Computed values

compound, space group, system, method, remark, result
gas-phase ion-pair formation e⁻ + SnCl(OEt) → SnCl⁻ + OEt⁺ (rearranged) + e⁻, -, -, B2GP-PLYP-D3(BJ)//ωB97X-D3(BJ), not checked against measurements, minimum energy thermochemically required for the reaction at 0 K 8.51 eV
layer of adsorbed C5H5 on the Al/Co-terminated CoAl(110) slab, -, supercell area of 0.91 nm², optB88-vdW//rev-vdW-DF2, "not checked against measurements; at best metastable in rev-vdW-DF2; a forced packing, past saturation", "average formation energy per adsorbate with respect to CH4 and H2 gases, 5.5 adsorbates/nm² 5.97 eV"
amorphous InGaZnO4, -, "O atom (bonded to 1 In, 1 Ga and 1 Zn; 3.60 Å from the defect) at an O vacancy (charge +2; the missing O was bonded to 1 In, 2 Ga and 1 Zn; nearest metals Ga at 2.3 Å, In at 2.4 Å, Ga at 2.5 Å, Ga at 2.8 Å and Zn at 2.9 Å)", HSE06 on r2SCAN geometries, such values missed their lab check; a learned potential made the glass, electric quadrupole coupling constant C_Q of the O-17 nucleus 4.88 MHz
PtLi, P-6m2, at the r2SCAN equilibrium geometry, r²SCAN, -, "ballistic-limit conductance per cross-sectional area, current crossing the (0001) plane 0.248 ×10¹⁵ S/m²; ballistic-limit conductance per cross-sectional area, current crossing the (10-10) plane 0.900 ×10¹⁵ S/m²; ballistic-limit conductance per cross-sectional area, current crossing the (11-20) plane 0.949 ×10¹⁵ S/m²; ballistic-limit conductance per cross-sectional area, current crossing the (10-11) plane 0.805 ×10¹⁵ S/m²"
SiFCH3 adsorbed on the Si/Ti-terminated Ti5Si3(0001) surface, -, -, RPBE//rev-vdW-DF2, the same calculation in rev-vdW-DF2 missed its lab check; its magnetic state may differ from rev-vdW-DF2's; the program warned about an electronic state, "formation energy relative to CH4(g), SiH4(g), HF(g) and H2(g) -1.30 eV"
"(Sc, Nb) co-doped monoclinic HfO2 (P21/c) with 3.12% Sc and 3.12% Nb on the cation sites", -, "stress-free, Hf30ScNbO64 SQS supercell, one configuration", HSE, not checked against measurements, average ion-clamped dielectric constant ε_∞ 4.31
gas-phase dissociative electron attachment e⁻ + HfH(NMe2)2 → HfH(NMe2) + NMe2⁻, -, -, PBE0-D3(BJ)//ωB97X-D3(BJ), not checked against measurements; the spin-orbit correction may lower a closed shell slightly too much, minimum energy thermochemically required for the reaction at 0 K 3.61 eV
freestanding (001)-oriented monoclinic Hf0.5Zr0.5O2 (P21/c) thin film with a thickness of 6 cation layers, -, "alternating planes of hafnium and zirconium, oxygen atoms added as peroxide, 1 on each face per 27 Å² cell", r2SCAN+rVV10, not checked against measurements, separation of cation layers 1 and 2 (layer 1 at the face with the higher vacuum level) 2.625 Å; separation of cation layers 2 and 3 (layer 1 at the face with the higher vacuum level) 2.625 Å; separation of cation layers 3 and 4 (layer 1 at the face with the higher vacuum level) 2.627 Å; separation of cation layers 4 and 5 (layer 1 at the face with the higher vacuum level) 2.635 Å; separation of cation layers 5 and 6 (layer 1 at the face with the higher vacuum level) 2.624 Å
"uncovered Cu(111) compared with a SiOCH surrogate, methylated amorphous SiO2 carrying 2.8 Si-bound CH3 and 1.4 OH per nm²", -, "initial uptake of bis(cyclopentadienyl)cobalt after the inhibitor bis(dimethylamino)dimethylsilane (100 Pa; a full layer wherever it stays), precursor gas at 10 Pa", transition-state theory on optB88-vdW//r2SCAN+rVV10 (no better than guessing on published processes), "r2SCAN+rVV10 missed its lab check on sticking probabilities; first steps on ideal surfaces, not a film's selectivity; one patch of a glass that a learned potential made; the slab may have a lower form; this approach missed its lab check on selectivity; uptake on Cu(111) may be too high; uptake on SiOCH is rough", log10[uptake rate on Cu(111) / uptake rate on SiOCH] at 150 °C 10.1; log10[uptake rate on Cu(111) / uptake rate on SiOCH] at 250 °C 7.9; log10[uptake rate on Cu(111) / uptake rate on SiOCH] at 350 °C 6.4
MoPt, Pmma, "r2SCAN structure, axes b < a < c", HSE, -, "ballistic-limit conductance per cross-sectional area, current crossing the (001) plane 0.366 ×10¹⁵ S/m²; ballistic-limit conductance per cross-sectional area, current crossing the (100) plane 0.677 ×10¹⁵ S/m²; ballistic-limit conductance per cross-sectional area, current crossing the (010) plane 0.777 ×10¹⁵ S/m²; ballistic-limit conductance per cross-sectional area, current crossing the (110) plane 0.825 ×10¹⁵ S/m²; ballistic-limit conductance per cross-sectional area, current crossing the (101) plane 0.576 ×10¹⁵ S/m²; ballistic-limit conductance per cross-sectional area, current crossing the (011) plane 0.728 ×10¹⁵ S/m²"
the reaction Ru(dmpd)2(g) + 7 HCHO(g) → Ru(s) + 7 C2H2(g) + 7 CO(g) + 11 H2(g), -, "dmpd: 2,4-dimethylpentadienyl", optB88-vdW//rev-vdW-DF2, "this method missed its lab check, putting depositions too far uphill", "reaction energy from total electronic energies 19.64 eV; free energy of reaction, ΔG_r, at 200 °C and a partial pressure of 1 bar for each gas 5.45 eV; free energy of reaction, ΔG_r, at 300 °C and a partial pressure of 1 bar for each gas 3.04 eV; free energy of reaction, ΔG_r, at 400 °C and a partial pressure of 1 bar for each gas 0.61 eV"
"amorphous Si3N4 with NH2 and NH surface densities of 4.3 and 4.3 nm⁻², respectively", -, "surface Si atom (bonded to 3 N, and to O of the adsorbate; 1.9 Å below the adsorbate-free surface's top heavy atom) beside adsorbed atomic O, coverage = 0.86/nm2", r2SCAN ΔSCF on r2SCAN+rVV10 geometries, "its lab check passed, but had no case like this; one small patch, and a learned potential made the glass; the surface is metastable, as it has a lower form; a bond of the surface opens", binding energy E_b of the silicon 2p3/2 level with respect to the vacuum level of the surface without adsorbates (calibrated to one measured line) 105.44 eV; Si 2p3/2 BE shift from the substrate signal 0.21 eV; initial-state component of the Si 2p3/2 binding energy shift with respect to the substrate line 0.05 eV; Si 2p3/2 core-level shift from the substrate line (final-state part only) 0.16 eV
rutile SnO2, -, "iron-on-tin substitution, charge -1, spin 5/2, about D2h symmetry, nucleus: Sn with 6 O at 2.04 to 2.09 Å, 3.16 Å from the atom with the most spin, mean of 2 alike", r2SCAN on HSE06 geometries, the isotropic part lacks core polarization, isotropic component of the tin-119 hyperfine tensor -15.2 MHz; ¹¹⁹Sn dipolar hyperfine coupling T (A∥ = a_iso + 2T) -0.96 MHz
α-cristobalite SiO2(101) with 4.9 single Si-OH groups per nm², -, "reaction O-SiMe3* + Hf(NEtMe)4 → O-Hf(NEtMe)3* + SiMe3(NEtMe) (inhibitor's displacement; following O-H* + SiMe3(NMe2) → O-SiMe3* + HNMe2; the grafted Si is bonded to one O of the surface), 1.63 nm² supercell", ωB97M-V//r2SCAN+rVV10, not checked against measurements; a higher saddle may lie on the way, E_a from the adsorbed state 2.23 eV; transition state energy with respect to the isolated reactants 1.06 eV
CCHCHC* → CHCHC* + C* on Al-terminated γ-TiAl(110), -, -, optB88-vdW//rev-vdW-DF2, not checked against measurements, reaction energy with each species adsorbed separately 0.46 eV
"freestanding (011)-oriented ZrO2 thin film 12 cation layers thick, cut from the ferroelectric orthorhombic Pca2_1 phase", -, "P ∥ c, F⁻(ads) on the P+ face and substitutional F_O on the P− face, 1 of each per 38 Å² cell", r2SCAN+rVV10, not checked against measurements, average bond distance in metal layer 1 counting from the positively polarised surface 2.084 Å; average bond distance in metal layer 2 counting from the positively polarised surface 2.142 Å; average bond distance in metal layer 3 counting from the positively polarised surface 2.151 Å; average bond distance in metal layer 4 counting from the positively polarised surface 2.149 Å; average bond distance in metal layer 5 counting from the positively polarised surface 2.148 Å; average bond distance in metal layer 6 counting from the positively polarised surface 2.148 Å
4H-SiC (P63mc) with Ga on 2.08% of the C sites (1.0×10²¹ cm⁻³), -, "periodic array of neutral dopants, site beside 4 Si (hexagonal), at the undoped r2SCAN lattice, site symmetry 3m, no spin-orbit coupling", HSE06 on r2SCAN geometries, "not checked against measurements; another form is close in energy, and other methods may prefer it", "CBM shift upon doping, with host-core alignment 0.004 eV; unfolded weight at the conduction band edge E_c 97 %; CBM weight on Ga 2.3 %; spin splitting at the bottom of the conduction band (E_minority − E_majority) 0.010 eV"
near-interface Si dangling bond with three C neighbours in SiO2 on the polar 4H-SiC surfaces, -, "0.8 Å into the 4H-SiC from interface 1, the Si face, (0001), of 4H-SiC against SiO2, total charge 0, reaction: Si• + NH3 → Si-NH2 + H", RPBE, "one path at one site in one model; an end point may not be fully relaxed; more than one step, with one saddle converged; not checked against measurements", E_TS − E_FS 0.28 eV
CF2O/Rh(211) adsorption system, -, -, detailed balance with unit sticking on rev-vdW-DF2, "this method missed its lab check on binding energies; some starts fell apart, so it may be short-lived", log10 of the desorption rate constant in s⁻¹ at 200 °C 8.4; log10 of the desorption rate constant in s⁻¹ at 300 °C 9.9; log10 of the desorption rate constant in s⁻¹ at 400 °C 10.9
InAs, -, "zinc-on-indium substitution, charge state -1, free-carrier scattering neglected, defect concentration 1 × 10²⁰ cm⁻³", r2SCAN + T-matrix and Boltzmann transport, this method missed its lab check on dopants that give free carriers; the defect's scattering is probably a little low; the change in the bonds probably reaches beyond the atoms calculated; the host's gap nearly or wholly closes in this functional, phonon thermal conductivity at 200 K 31.5 W/(m K); phonon thermal conductivity at 400 K 14.8 W/(m K); phonon thermal conductivity at 600 K 9.17 W/(m K)
the reaction CH3NH2* → CH3NH* + H* on Hf/N-terminated HfN(100), -, -, RPBE//rev-vdW-DF2, not checked against measurements; the program warned about an electronic state, reaction energy with each species adsorbed separately -0.39 eV
vitreous GeO2, -, "reaction Ge-O + HF → Ge-F + H-O of one molecule with one Ge-O bond, one site chosen for a low-lying TS, d(Ge–O) = 1.76 Å, ∠Ge–O–Ge = 110°, 4 O on the attacked Ge, 2 Ge on the leaving O", PBE0-D3(BJ) on r2SCAN+rVV10 geometries, not checked against measurements; a learned potential made the glass; other bonds change too, pre-reaction complex (PRC) formation energy from the free gas molecule and the empty glass host -0.54 eV
SiHF2 adsorbed on Mo(321), -, -, RPBE//rev-vdW-DF2, the same calculation in rev-vdW-DF2 missed its lab check, "formation energy (gas-phase references: HF, SiH4, H2) -3.66 eV"
"Si(100)-(2×1) with every dimer capped by one OH and one H, the OH groups aligned on one side of the row", -, "C atom (in a molecule with no bond to the surface; bonded to 2 O and C) of intact adsorbed acetic acid, coverage = 0.85/nm2", HSE06 ΔSCF on r2SCAN+rVV10 geometries, "not checked against measurements; at best metastable, as a reacted form is lower; less sure, as electrons probably drifted into a level that the hole pulls down; a charge-transfer final state, so the main line may lie higher", C 1s core-level shift with respect to C bound to 2 O and another C in gaseous AcOH -2.22 eV